Simulation summary

Task: estimate the TM result for a 2D sheet of monoclinic NiCuS$_4$ in C2/c (2 layers).
Answer: work function 5.09 eV

Task: estimate the DFT-r2SCAN result for a sheet of MnNiSTe in R3m (3 layers) (remark: doubtful).
Answer: work function 4.83 eV

Q: What does DFT-r2SCAN give for the orthorhombic ScPd (001) surface in Cmcm (8.9 Å film)?
A: The work function is 3.84 eV.

Task: estimate the DFT-r2SCAN result for the monoclinic RhPt$_8$Al$_2$ (001) surface in C2/m (5.9 Å film).
Answer: work function 4.83 eV

Task: estimate the DFT-HSE06 result for the monoclinic Au$_5$Zn$_2$Al$_2$ (110) surface in C2/m (8.2 Å film).
Answer: work function 4.53 eV

Task: estimate the DFT-HSE06 result for the tetragonal ScSbSe (110) surface in P4/nmm (13.4 Å film) (remark: doubtful).
Answer: work function 3.84 eV

Task: estimate the DFT-r2SCAN result for the (010) surface of Au2Ag3 in Immm (8.2 Å film).
Answer: work function 4.44 eV

Task: estimate the DFT-r2SCAN result for the monoclinic IrSnSe (001) surface in P2$_1$/c (8.9 Å film).
Answer: work function 4.81 eV

Q: What does DFT-PBEsol give for the (010) surface of Ta3W2Mo2 in P-1 (11.9 Å film) (remark: doubtful: a label or description may not fit the structure that was computed)?
A: The work function is 4.44 eV.

Q: What does DFT-PBEsol give for the tetragonal YbCu$_2$Si$_2$ (100) surface in I4/mmm (7.8 Å film)?
A: The work function is 4.16 eV.

Q: What does DFT-r2SCAN give for a (001)-oriented film of Sc$_5$Si$_2$Te$_2$ (about 11 Å thick (on the ordered crystal's own axes), with Ga for the outermost Sc)?
A: The work function is 4.15 eV.

Q: What does DFT-HSE06 give for the (100) surface of Fe4ZnGa in C2/m (7.0 Å film) (remark: doubtful: the cells may differ in a second way, such as a distortion that only some of them made, so their differences needn't come from the stated change)?
A: The work function is 4.58 eV.